r²SCAN+rVV10 gives a Ta atom (in Cl4Ta; bonded to 4 Cl, and to 2 O of the surface) of reacted TaCl5 (split into Cl4Ta (on In and O) and Cl (on Ga)) on a-InGaZnO4 functionalized with OH at 6.9 groups/nm² (coverage = 0.86/nm2) (remark: one small patch, and a learned potential made the glass; the surface is metastable, as it has a lower form; other products may be lower) a shortest bond length Ta-Cl of 2.35 Å, a longest bond length Ta-Cl of 2.52 Å, a shortest bond length Ta-O (to the surface) of 1.86 Å, a longest bond length Ta-O (to the surface) of 2.02 Å and a height above the adsorbate-free surface's top heavy atom of 0.8 Å.